Simulation summary

LDA run on rutile SnO2 [P42/mnm] finished: theoretical largest energy gap near the Fermi level = 1.304 eV, theoretical energy separation between the highest filled and lowest empty states = 1.304 eV; vs expt.: band gap 3.5 eV (rutile)
AM05 run on GeHf₂Mn₃ [R3̄m], point defect Va_{Hf}×, 24-atom supercell, elemental reference states (remark: doubtful: it includes the strain energy of another functional's geometry) finished: defect formation energy = 3.7 eV
HSE12s run on (100) AsGaMg surface [C2], film thickness 14.8 Å finished: ionization potential (IP) = 4.7 eV
vdW-DF-cx run on SSiTe [P2₁/c], freestanding sheet, thickness of 2 layers finished: conduction band minimum below the vacuum level = 3.3 eV
PBEsol run on Al₂CuTi [P1], point defect Va_{Cu}×, calculated in a cell of 36 atoms finished: DOS within ~0.4 eV of E_F = 0.669 states/eV per atom
optB88-vdW run on TaWS2Se2 [Cm], sheet, 1 layer (remark: doubtful) finished: workfunction = 5.9 eV
r2SCAN+D3(BJ) run on S₂Se₆Sn₃Ti [P3m1], point defect Al_{Ti}, substitution level 1/4 finished: cell parameter a = 3.731 angstrom, lattice parameter c = 24.24 angstrom, average distance from the dopant site to its 6 nearest neighbors = 2.574 angstrom, change in cell volume per atom = -0.321 %
HISS run on (010) NiRhY₃ surface [P2₁/m], film thickness 5.9 Å finished: DOS within ~0.2 eV of E_F = 0.471 states/eV per atom
r2SCAN+D3(BJ) run on Hf₂NbSe₃Te₃ [P1] finished: cell parameter a = 3.755 angstrom, lattice parameter b = 7.585 angstrom, lattice parameter c = 9.302 angstrom, mass density = 7.322 g/cm3, ⟨d_NN⟩ = 2.697 angstrom, average bond length from Nb to its 6 closest atoms = 2.722 angstrom
r²SCAN run on YZrAs [I4/mmm] finished: cell parameter a = 4.079 angstrom, lattice parameter c = 15.96 angstrom, mass density = 6.380 g/cm3, ⟨d_NN⟩ = 2.931 angstrom, separation of the closest pair of atoms = 2.884 angstrom
DD-r2SCANH run on Ag₂S₂Sr [I4₁/amd], point defect Va_{Sr}×, calculated in a cell of 30 atoms finished: theoretical largest energy gap near the Fermi level = 2.696 eV
r²SCAN run on Mo₂N₄TaW [C2], point defect Va_{Mo}× (site 2 of 2), calculated in a cell of 24 atoms finished: average displacement of first-nearest-neighbor atoms away from the defect site = 0.062 angstrom, largest displacement magnitude among host-lattice atoms = 0.099 angstrom
r2SCAN+D3(BJ) run on gamma-GaSe [R3m], Zn substituting for Se (site 2 of 2), 1 in 14 finished: net spin magnetization integrated over the cell = 2 μ_B, maximum atom-resolved spin moment = 0.218 μ_B
r²SCAN run on AgAu₃ [P6₃/mmc], point defect Va_{Ag}×, 24-atom supercell, Ag-rich conditions finished: defect formation energy = 0.8 eV
r2SCAN+rVV10 run on RuCo2NiPtAl5 [Amm2] (remark: doubtful: it includes the strain energy of another functional's geometry) finished: E_f = -0.7 eV per atom
r2SCAN+D3(BJ) run on P₂Sb₁₂Se₁₄Te₇ [P1], near configuration finished: binding energy E_b of the defect pair (negative for attraction) = 0.059 eV